DFT results

## NiGaCrO₄ (nickel gallium chromium oxide) (P4₁22, no. 91)
HSE06 hybrid DFT results
calculated direct band gap: 4.54 eV